First-principles data

compound & symmetry & case & functional & remark & ΔE relative to the I-42m configuration [meV per atom] \\
\hline
LaBiAl2O6 & P42/mcm & - & PBEsol+D3 & doubtful: it includes the strain energy of another functional's geometry & 1.560 \\
Ti2PbSrO6 & P4/mmm & ordered, space group P4/mmm, 67% unlike pairs & GGA-PBEsol & doubtful: the cell's symmetry or starting geometry may have kept it from a lower structure & 2.131 \\